compound, symmetry, theory, remark, formation energy referenced to the P21 phases of YNbO4 and YTaO4 [meV/atom]
Y2TaNbO8, "P1, #1", LDA, doubtful: it includes the strain energy of another functional's geometry, -0.037